Simulation summary

r²SCAN+U predicts that olivine LiNiPO4 has a mean linear thermal expansion at 300 K in the full quasi-harmonic approximation by r2SCAN+U of 14.3 10⁻⁶/K and a share of the positive part of the expansion at 300 K that modes with a negative Grüneisen parameter cancel, by r2SCAN+U of 0.00 %.